According to r2SCAN+rVV10, the (100) facet of tetragonal BaGaAlSe₄ (barium gallium aluminum selenide) (P4/nbm) (top layer 2 Se, then BaGaAl) has a tensile surface stress averaged over directions of 0.5 N/m.
At the r2SCAN level, an isolated S solute atom in tetragonal Cr₂B (remark: it replaces B) shows a heat of solution at saturation of 2.27 eV and a change of volume of 5.4 Å³ per solute atom.
At the r2SCAN level, the (311) C15 ZrIr₂ surface (top layer a half layer of Ir, then Zr) shows a work function of 4.52 eV.
According to r2SCAN with HSE06 band edges, F replacing S (F_S) in orthorhombic BaAl₄S₇ (barium aluminum sulfide) (Pmn2₁) (Wyckoff position 2a (0, 0.86, 0.52)) has a transition level above valence band (+1/-1) of 3.14 eV and a transition level below conduction band (+1/-1) of 1.01 eV.
At the r2SCAN+rVV10 with HSE06 band edges level, Co incorporated on the Dy sublattice in KDyS2 (R-3m, rhombohedral) (remark: further charges may be stable; 4f levels left out) shows a transition level above valence band (-1/-2) of 2.69 eV and a transition level below conduction band (-1/-2) of 0.52 eV.
At the r2SCAN+U level, Sr3Mn2O7 (I4/mmm) shows an energy of formation of -2.65 eV/atom.
At the r2SCAN with HSE06 band edges level, C replacing N (C_N) in trigonal Hf₂N₂S (P-3m1) (growth conditions most conducive to defect formation) (remark: further charges may be stable) shows a formation energy with Fermi level in mid gap of 1.64 eV.
At the r2SCAN level, the (110) surface of MgHf2In3 (Cmmm) (ending in In over Hf and, on the other side, ending in In over In and Hf) shows a mean surface energy of 1.44 J/m² and a mean tensile surface stress averaged over directions of 1.4 N/m.
According to r2SCAN+rVV10, the (331) vacancy-ordered double perovskite Rb₂PdBr₆ surface (top layer 2 Br (out of RbBr₃), then RbBr (out of RbBr₃) and Pd) has a filled surface states above valence top of 0.14 eV and a tensile surface stress averaged over directions of 0.1 N/m.
According to HSE06, the (100) surface of IrF5 (C2/c) (ending in F over F and IrF, from the bulk band edges) has an ionization energy of 9.85 eV.
According to HSE06, the Sc-C pair (Sc_Si–Cᵢ) in 4H-SiC has a binding energy (positive if they attract) (Sc_Si(-1) + C_i(+2) → Sc_Si–C_i(+1)) of 1.69 eV, a binding energy (positive if they attract) (Sc_Si(-1) + C_i(+1) → Sc_Si–C_i(0)) of 1.10 eV, a binding energy (positive if they attract) (Sc_Si(-1) + C_i(0) → Sc_Si–C_i(-1)) of 0.62 eV and a binding energy (positive if they attract) (Sc_Si(-1) + C_i(-1) → Sc_Si–C_i(-2)) of 0.47 eV.
According to HSE06, the (210) cubic Zn₂Ge₃O₈ surface (P4₃32) (top layer O, then a half layer of Zn and Ge₂O₃, from the bulk band edges) has an electron affinity of 3.97 eV.
At the HSE06 level, Cr replacing In (Cr_In) in trigonal Bi₂In₄S₉ (bismuth indium sulfide) (P-3c1) (crystallographic site 4d, x/a = 1/3, y/b = 2/3, z/c = 0.02) shows a transition level above valence band (0/-1) of 1.56 eV and a transition level below conduction band (0/-1) of 0.39 eV.
At the r2SCAN with HSE06 band edges level, Tb on Ag's site in BaAgP3O9 (P212121) (in the growth that favours it most) (remark: further charges may be stable) shows a formation energy with Fermi level at valence band top (charge +2) of -1.15 eV.
According to r2SCAN with HSE06 band edges, a vacant Bi site (Va_Bi) in trigonal BiGaTeO₆ (P312) has an emission width at 300 K (electron capture at charge -2) of 0.71 eV.
At the r2SCAN+U level, the (10-1) facet of monoclinic Mg₅CoO₆ (magnesium cobalt oxide) (C2/m) (top layer Mg₅CoO₆, then Mg₅CoO₆) shows a moment within spheres of topmost atoms (Co) of 2.59 μB.